DFT results

Task: estimate the r2SCAN shifted to the HSE06 gap result for TlBe2PuF8 (R-3).
Answer: static refractive index n(0) 1.50, high-frequency relative permittivity 2.26, refractive index at 589 nm 1.51, static electronic birefringence 0.005, Δn(589 nm) 0.005 and Abbe's number 73

Task: estimate the r2SCAN result for GdAsO3 (P21/c).
Answer: average Gd Bader charge 2.23 e, average As Bader charge 1.72 e and average O Bader charge -1.32 e

Task: estimate the r2SCAN result for Pd5P (C2/m).
Answer: reflectance at a wavelength of 450 nm 50 %, reflectance at a wavelength of 550 nm 55 %, reflectance at a wavelength of 633 nm 60 % and reflectance at a wavelength of 650 nm 61 %

Task: estimate the r2SCAN result for NbRhIr4 (Cmmm).
Answer: D(EF) 0.62 per eV per atom